PBEsol run on Cr3SnO8 in C2/m finished: minimum distance from Sn to its nearest neighbors = 2.032 Å, distance from Sn to its farthest first-shell neighbor = 2.056 Å
rev-vdW-DF2 run on monoclinic ordered Sn₀.₁₂₅Ge₀.₈₇₅Se in #8 finished: minimum distance from Sn to its nearest neighbors = 2.796 Å, distance from Sn to its farthest first-shell neighbor = 2.814 Å
PBE run on GeSnO4 in P21/c finished: minimum distance from Sn to its nearest neighbors = 2.057 Å, distance from Sn to its farthest first-shell neighbor = 2.095 Å
PBEsol run on BaSnN2C2S2Cl2 in Pm finished: minimum distance from Sn to its nearest neighbors = 2.580 Å, distance from Sn to its farthest first-shell neighbor = 2.957 Å
r2SCAN run on monoclinic Ge₃Si₂Sn in #9 finished: minimum distance from Sn to its nearest neighbors = 2.601 Å, distance from Sn to its farthest first-shell neighbor = 2.631 Å
PBE run on Pt3Cd3SnSb in Pm finished: minimum distance from Sn to its nearest neighbors = 2.630 Å, distance from Sn to its farthest first-shell neighbor = 2.786 Å